{"compound": "CH3I on Mo(111)", "method": "detailed balance with unit sticking on optB88-vdW//rev-vdW-DF2", "remark": "the same calculation in rev-vdW-DF2 missed its lab check on binding energies", "common logarithm of the desorption rate coefficient k_des in s⁻¹ at 200 °C": 3.4, "common logarithm of the desorption rate coefficient k_des in s⁻¹ at 300 °C": 5.4, "common logarithm of the desorption rate coefficient k_des in s⁻¹ at 400 °C": 6.7}
{"compound": "C2H4 on Ru(10-11)", "method": "detailed balance with unit sticking on rev-vdW-DF2", "remark": "this method missed its lab check on binding energies", "common logarithm of the desorption rate coefficient k_des in s⁻¹ at 200 °C": -0.6, "common logarithm of the desorption rate coefficient k_des in s⁻¹ at 300 °C": 2.4, "common logarithm of the desorption rate coefficient k_des in s⁻¹ at 400 °C": 4.5}